compound & system & theory & remark & result \\
\hline
clean Ni(111) surface & surface Ni atom (bonded to 9 Ni, and to Cl of the adsorbate; level with the adsorbate-free surface's top heavy atom; one of 7 alike) beside the adsorbed product of the step MoCl5 → MoCl4* + Cl*, coverage 1.20 per nm² & RPBE ΔSCF on r2SCAN+rVV10 geometries & its lab check passed, but had no case like this; the product may have lower forms; about the mean of a spin-split line & core-level Ni 2p3/2 binding-energy shift (relative to the substrate's own line) -0.44 eV \\
bare NiSi(010), in the setting Pnma, whose b is the shortest axis & surface Ni atom (bonded to 4 Si, and to Hf of the adsorbate; 0.1 Å below the adsorbate-free surface's top heavy atom) beside intact adsorbed Hf(NMe2)4, coverage 0.44 per nm² & r2SCAN ΔSCF on r2SCAN+rVV10 geometries & its lab check passed, but had no case like this; the thin slab distorts; the surface is metastable, as it has a lower form; partly dissociated, with a bond stretched by over 18% & core-level Ni 2p3/2 binding-energy shift (relative to the substrate's own line) -0.66 eV; initial-state part of the Ni 2p3/2 shift (relative to the substrate's own line) -0.78 eV; final-state (screening) part of the Ni 2p3/2 shift (relative to the substrate's own line) 0.12 eV \\